Simulation summary

a mean-field microkinetic model on optB88-vdW//rev-vdW-DF2 (worse than guessing on published processes) run on WSi2 film grown by thermal ALD from successive WBr5, SiCl4 and H2 exposures, in that order, on Si-terminated tetragonal-phase WSi2(112), doses: 10 Pa for 2 s then 100 Pa for 10 s then 100 Pa for 10 s, with 5 s purges (remark: this model missed its lab check; growth from the precursor alone may be false; some by-products' volatility is assumed; saturation is unsure, as dense layers rebuild the surface; etching; that may be false, as this functional puts deposition too far uphill) finished: net Si growth per cycle at 300 °C = -1.1 atoms/nm², net W growth per cycle at 300 °C = -0.55 atoms/nm²
a mean-field microkinetic model on RPBE//rev-vdW-DF2 (worse than guessing on published processes) run on thermal atomic layer deposition of TaSi2 from TaBr5, followed by SiCl4 and then H2, on the Si-terminated TaSi2(10-12) surface, doses: 10 Pa for 2 s then 100 Pa for 10 s then 100 Pa for 10 s, with 5 s purges (remark: this model missed its lab check; some by-products' volatility is assumed; no growth of TaSi2; that may be false, as this functional puts deposition too far uphill; not yet steady) finished: net Si growth per cycle at 300 °C = 0.011 atoms/nm², net Ta growth per cycle at 300 °C = 0.026 atoms/nm², net Si growth per cycle at 400 °C = 0.00 atoms/nm², net Ta growth per cycle at 400 °C = 0.00 atoms/nm²
a mean-field microkinetic model on optB88-vdW//rev-vdW-DF2 (worse than guessing on published processes) run on two-step thermal ALD of TiSi2 (TiI4 → Si2H6) on the Si-terminated (021) face of C49-TiSi2 (axis convention a < c < b), doses: 10 Pa for 2 s then 100 Pa for 10 s, with 5 s purges (remark: this model missed its lab check; some by-products' volatility is assumed; no growth of TiSi2; that may be false, as this functional puts deposition too far uphill) finished: net Si growth per cycle at 200 °C = 0.096 atoms/nm², net Ti growth per cycle at 200 °C = 0.048 atoms/nm²